Calculated properties

We ran r2SCAN on an O atom (bonded to 2 In, 1 Ga and 1 Zn; to 2 In and 1 Ga without the defect; 2.56 Å from the defect) at interstitial H (charge -1; as H on metal; nearest metals Ga at 1.6 Å, Ga at 2.1 Å, Zn at 3.3 Å, In at 3.3 Å and Ga at 3.3 Å) in InGaZnO4 with an amorphous structure (remark: such values missed their lab check; a learned potential made the glass; usually not the lowest form at this charge) and found that its ¹⁷O NMR quadrupolar coupling parameter C_Q is 4.34 MHz and its asymmetry parameter η of the electric field gradient tensor is 0.03.